DFT results

[DFT (PBE)] InBNP [P3m1]: bulk modulus = 124 GPa
[PET-OMat-S (machine-learned potential)] Sc2SbFeO6 [Cm]: bulk modulus = 54 GPa